| crystal | system | functional | remark | result |
|---|---|---|---|---|
| uncovered ($\bar{1}$11) face of HfO$_2$ in the monoclinic phase | one impact of a neutral 25 eV C atom, incident normal to the surface, aimed at a point 0.1 Å from the highest Hf atom, on a line 1.69 Å from O at the top and 0.10 Å from Hf 0.9 Å under the top, slab at 0 K | RPBE molecular dynamics | not checked against measurements; one trajectory, not a mean | number of the slab's original bonds that stay broken between surviving atoms after relaxing 0.00 |
| freestanding monolayer h-BN | one impact of a neutral 15 eV Ar atom, incident along the normal, aimed at a point 0.1 Å from the highest B atom, on a line that passes 0.10 Å from B at the top and 1.38 Å from N at the top, slab at 0 K | PBEsol molecular dynamics | not checked against measurements; one trajectory, not a mean | substrate broken-bond count (final state) 0.00 |
| GaN(0001) with an Cl to top-Ga ratio of 3:4 | one impact of a neutral 25 eV Ar atom, impinging normally, impact parameters 1.42 Å (Cl, 1.8 Å above the top) and 0.16 Å (Ga, 0.1 Å below the top), slab 0 K | r2SCAN molecular dynamics | not checked against measurements; one trajectory, not a mean | number of the slab's original bonds that stay broken between surviving atoms after relaxing 9; number of bonds newly made in the slab between the atoms left, after relaxation 7 |
| Si0.5Ge0.5(100)-(2×1), with one Cl on each dimer atom | one impact of a neutral 25 eV H atom, incident along the normal, aimed at a point 0.1 Å from the highest Si atom, on a line that passes 0.64 Å from Cl 1.9 Å above the top and 0.10 Å from Si at the top, slab at 0 K | r2SCAN molecular dynamics | not checked against measurements; one trajectory, not a mean | substrate broken-bond count (final state) 0.00 |
| β-Si$_3$N$_4$(0001) (clean, reconstructed surface) | one impact of a neutral 15 eV Ar atom, θ$_{in}$ = 0°, aimed 0.1 Å from the topmost atom, here N, along a line 0.10 Å from N in the top level and 1.47 Å from Si 0.6 Å below the top level, surface at 0 K | r2SCAN molecular dynamics | not checked against measurements; one trajectory, not a mean | substrate broken-bond count (final state) 0.00 |
| initially bare Si(100), with buckled dimers (p(2×2)), after adding 10.2 Cl per nm² | one impact of a neutral 25 eV Kr atom, incident along the normal, aimed at a point 0.1 Å from the highest Si atom, on a line that passes 1.85 Å from Cl 1.0 Å above the top and 0.10 Å from Si at the top, slab at 0 K | r2SCAN molecular dynamics | not checked against measurements; a longer run might end differently; one trajectory, not a mean | number of the slab's original bonds that stay broken between surviving atoms after relaxing 3; number of bonds newly made in the slab between the atoms left, after relaxation 4 |
| α-quartz SiO$_2$(0001) with 9.7 geminal silanols per nm² after 6.3 OH per nm² were exchanged for F | one impact of a neutral 25 eV Ar atom, incident along the normal, aimed at a point 0.1 Å from the highest Si atom, on a line that passes 1.10 Å from F 0.1 Å above the top and 1.50 Å from O 0.4 Å below the top, slab at 0 K | r2SCAN molecular dynamics | not checked against measurements; one trajectory, not a mean | substrate broken-bond count (final state) 0.00 |
| uncovered Al(100) substrate | one impact of a neutral 25 eV Ar atom, 0° incidence along the surface normal, b = 1.06 Å and b = 1.96 Å for two top-layer Al atoms, T$_s$ = 0 K | r2SCAN molecular dynamics | not checked against measurements; one trajectory, not a mean | number of the slab's original bonds that stay broken between surviving atoms after relaxing 9; number of bonds newly made in the slab between the atoms left, after relaxation 3 |